DFT results

AlH3(NMe3) adsorbed on bare Ru(0001), adsorbed as the whole molecule, 0.99 per square nanometre by r²SCAN+rVV10 → net Bader charge on the adsorbate 0.85 e, work function change on adsorption -2.41 eV